Simulation summary

- a shorted capacitor of polar (Pca21) HfO2 (111) between Ru(0001) electrodes, 6 cation planes thick, hcp Ru strained to fit the film, abrupt single-domain model, polarization counted from cubic fluorite, with 1/2 F added for each outermost cation at its top interface, polarized away from the top interface: RPBE on r2SCAN+rVV10 geometries (remark: not checked against measurements) out-of-plane electric field Ez inside the film (negative if antiparallel to P) -1.6 MV/cm
- short-circuited Ti(0001)/Pca2_1-Hf0.5Zr0.5O2(001)/Ti(0001) heterostructure, single-domain ordered-alloy slab with 8 cation planes, hexagonal close-packed titanium strained to match it, abrupt contacts, P = 0 for cubic fluorite: LDA on r2SCAN+rVV10 geometries (remark: not checked against measurements; the film became distorted at an interface) out-of-plane electric field Ez inside the film (negative if antiparallel to P) -2.6 MV/cm
- a shorted capacitor of polar (Pca21) Hf0.5Zr0.5O2 (001) between Si-ended CoSi2(001) electrodes, 8 cation planes thick, ordered alloy, fluorite-type CoSi2 strained to fit the film, abrupt single-domain model, polarization counted from cubic fluorite, with 1/2 N added for each outermost cation at its top interface, polarized toward the top interface: r2SCAN+rVV10 (remark: not checked against measurements; the electrode is strained by up to 5.1%) out-of-plane electric field Ez inside the film (negative if antiparallel to P) -2.7 MV/cm
- a shorted capacitor of tetragonal (P4mm) KNbO3 (001) between SrO-ended SrNbO3(001) electrodes, 17 cation planes thick, ending in NbO2, cubic perovskite SrNbO3 strained to fit the film, started as one domain, polarity named as it started: TASK on r2SCAN+rVV10 geometries (remark: not checked against measurements; the film split into two opposed domains, so its polarization and field are only means; sensitive to the k-mesh; carriers spilled into the film in r2SCAN+rVV10, so barriers and fields reflect a pinned band edge, not the interface; rough, as the potential in the film isn't linear) out-of-plane electric field Ez inside the film (negative if antiparallel to P) 0.3 MV/cm
- a shorted capacitor of wurtzite GaN (0001) between NiO2-ended LaNiO3(001) electrodes, 8 cation planes thick, cubic perovskite LaNiO3 strained to fit the film, single domain: PBEsol on r2SCAN+rVV10 geometries (remark: not checked against measurements; an electrode reconstructed; an interface reacted; sensitive to spin) out-of-plane electric field Ez inside the film (negative if antiparallel to P) -0.3 MV/cm
- short-circuited Mo(110)/Pca2_1-Hf0.5Zr0.5O2(001)/Mo(110) heterostructure, 8 cation planes thick, ordered alloy, bcc Mo strained to fit the film, abrupt single-domain model, polarization counted from cubic fluorite, with Sr in place of all the outermost cations and 1 O removed for each outermost cation at its top interface, polarized toward the top interface: LDA on r2SCAN+rVV10 geometries (remark: not checked against measurements; the film became distorted at an interface) out-of-plane electric field Ez inside the film (negative if antiparallel to P) 3.5 MV/cm
- FE PbZr0.5Ti0.5O3 (tetragonal, P4mm, (001) orientation) between the Co-terminated faces of two CoAl(001) electrodes shorted together, 16 cation planes thick, ending in (Zr,Ti)O2 below and PbO above, ordered alloy, CsCl-type CoAl strained to fit the film, abrupt single-domain model, polarized away from the top interface: PBEsol on r2SCAN+rVV10 geometries (remark: not checked against measurements; sensitive to spin; a band edge is near the Fermi level in r2SCAN+rVV10, so carriers may spill into the film) out-of-plane electric field Ez inside the film (negative if antiparallel to P) -3.9 MV/cm
- PbTiO3(001) thin-film capacitor (polar tetragonal P4mm phase) with O-terminated IrO2(110) electrodes at zero bias (short circuit), 11 cation planes thick, ending in PbO, rutile IrO2 strained to fit the film, single domain: PBEsol on r2SCAN+rVV10 geometries (remark: not checked against measurements; an electrode reconstructed; an interface reacted) out-of-plane electric field Ez inside the film (negative if antiparallel to P) -1.6 MV/cm
- a shorted capacitor of tetragonal (P4mm) PbTiO3 (001) between RuO2-ended SrRuO3(001) electrodes, 17 cation planes thick, ending in PbO, cubic perovskite SrRuO3 strained to fit the film, abrupt single-domain model, with La in place of all the outermost cations at its top interface, polarized away from the top interface, reached by spontaneous reversal from the opposite polarity: RPBE on r2SCAN+rVV10 geometries (remark: not checked against measurements; sensitive to spin; carriers spilled into the film in r2SCAN+rVV10, so barriers and fields reflect a pinned band edge, not the interface) out-of-plane electric field Ez inside the film (negative if antiparallel to P) -2.2 MV/cm
- short-circuited Ta(111)/wurtzite Al0.86Sc0.14N(0001)/Ta(111) capacitor, abrupt-interface single-domain slab with 8 cation planes, minority cations forming ordered zigzag chains, film lattice imposed in plane on bcc Ta: LDA on r2SCAN+rVV10 geometries (remark: not checked against measurements; an electrode reconstructed) out-of-plane electric field Ez inside the film (negative if antiparallel to P) -0.7 MV/cm
- shorted capacitor of polar (Pca21) Hf0.5Zr0.5O2 (001) on Ti-ended TiN(111) and under Ir(111), 8 cation planes thick, ordered alloy, rock-salt TiN and fcc Ir strained to fit the film, abrupt single-domain model, polarization counted from cubic fluorite, polarized toward the top interface: r2SCAN+rVV10 (remark: not checked against measurements; the top electrode is strained by up to 6.9%) out-of-plane electric field Ez inside the film (negative if antiparallel to P) 10.2 MV/cm
- wurtzite AlN(0001) sandwiched between short-circuited Ru(0001) electrodes, 8 cation planes thick, hcp Ru strained to fit the film, abrupt single-domain model, with 2/3 N added for each outermost cation at its top interface, polarized toward the top interface: r2SCAN+rVV10 (remark: not checked against measurements) out-of-plane electric field Ez inside the film (negative if antiparallel to P) -0.6 MV/cm